Computed values

Task: estimate the r2SCAN meta-GGA result for SrHgGe in P6₃mc.
Answer: ΔHf -0.59 eV per atom

Task: estimate the r²SCAN+rVV10 result for the (111) surface of In4GeSe4 in Pa-3.
Answer: work function φ 5.42 eV

Q: What does r²SCAN+D4 give for Ho₂SiI₂ in R3̄m?
A: The density is 6.32 g/cm3 and the signed distance to the hull of all other phases (positive above) is -27 meV/atom.

Task: estimate the band alignment (HSE06, as a correction to r²SCAN+rVV10) result for a (001)-oriented scheelite-type HfGeO₄ surface.
Answer: min(CBO, VBO) with respect to rutile TiO₂ (HSE06) 0.53 eV, HSE06 hole injection barrier from rutile TiO₂ 0.53 eV and electron barrier height Φe from rutile-phase TiO₂ at the lowest-energy face calculated with HSE06 2.33 eV

Q: What does r²SCAN+rVV10 give for a (110)-oriented D022 NbAl₃ surface?
A: The surface energy σ is 2.26 J/m².

Q: What does r2SCAN meta-GGA give for Sc₆Pt₅Ge in P2/m?
A: The density is 10.20 g/cm3, the signed distance to the hull of all other phases (positive above) is 56 meV/atom, the cohesive energy per atom is 5.91 eV per atom and the electronic DOS g(EF) is 0.49 per eV per atom.

Task: estimate the r²SCAN+U result for MgNi7Al16O32 in Cm.
Answer: density 4.33 g/cm3 and signed distance to the hull of all other phases (positive above) 51 meV/atom

Q: What does r²SCAN+rVV10 give for the (100) surface of Sc4O4S3 in Amm2 (remark: a learned potential puts a cut that couldn't be used 0.09 J/m² lower)?
A: The semilocal EA is 3.47 eV and the ionisation energy I at the semilocal level is 5.40 eV.

Task: estimate the HSE06 hybrid DFT result for inverse spinel MgGa₂O₄ in Imma.
Answer: ΔHf -2.24 eV per atom

Task: estimate the r²SCAN+rVV10 result for Cd₂TeS in R3m.
Answer: density 5.40 g/cm3, signed distance to the hull of all other phases (positive above) 52 meV/atom and cohesive energy per atom 2.66 eV per atom

Q: What does r²SCAN+rVV10 give for CaCo₂Si₃ in Cmcm?
A: The magnetic moment is 0.00 μB/atom.

Task: estimate the r²SCAN+rVV10 result for AgBiBr₄ in P2/c.
Answer: computed bandgap energy 2.24 eV

Q: What does r2SCAN meta-GGA give for LiIn11(PF6)12 in P-3m1?
A: The magnetic moment is 0.00 μB/atom.

Q: What does r2SCAN meta-GGA give for a (112̄0)-oriented BaAg₃Cd₂ surface in P6/mmm?
A: The surface energy σ is 0.70 J/m².

Q: What does r2SCAN meta-GGA give for MnFe14Ga in Pm-3m?
A: The density is 7.83 g/cm3, the signed distance to the hull of all other phases (positive above) is 28 meV/atom, the cohesive energy per atom is 4.47 eV per atom and the electronic DOS g(EF) is 0.50 per eV per atom.

Task: estimate the r2SCAN meta-GGA result for Ti₂Ga₂Al in P4/m.
Answer: ΔHf -0.49 eV per atom